Computed values

At the r²SCAN with HSE06's shift level, amorphous Sb-Te-Ge (35 at.% Te and 25 at.% Ge, balance Sb) (remark: a learned potential made the glass; this method failed a lab check: Tauc gap, between like materials) shows a computed Tauc gap of 0.354 eV.